At the DFT-r2SCAN level, the Rb-K-Au-Bi compound Rb$_{2}$KAu$_{3}$Bi$_{2}$ (space group R-3m) (at 2 GPa) shows a lowest optical phonon frequency at Γ (imaginary shown as negative) of 27.06 cm^-1. At the DFT-PBEsol level, the Sr-Li compound SrLi$_{2}$ (space group P6/mmm) shows a lowest optical phonon frequency at Γ (imaginary shown as negative) of 119.3 cm^-1.